First-principles data

We ran r²SCAN on an In atom (neighbours O at 2.06, 2.07, 2.16, 2.17 and 2.25 Å; nearest metal Ga at 2.91 Å; 6.5 Å from the defect) at an O vacancy (charge +1; the missing O was bonded to 2 In and 1 Ga; nearest metals In at 2.4 Å, In at 2.5 Å, Ga at 3.1 Å, Ga at 3.1 Å and In at 3.5 Å) in InGaZnO4 in a low-density amorphous state at 5.24 g/cm³ (remark: not checked against measurements; a learned potential made the glass; this method's Ga and In couplings were 30 to 70% too small in two measured radicals; the isotropic part lacks core polarization; this form is never the stable one in HSE06) and found that its isotropic hyperfine constant A_iso of ¹¹⁵In is 113 MHz, its ¹¹⁵In hyperfine coupling tensor principal component (smallest in magnitude) is 111 MHz, its ¹¹⁵In hyperfine coupling tensor principal component (intermediate in magnitude) is 112 MHz and its largest-magnitude principal value of the ¹¹⁵In hyperfine tensor is 117 MHz.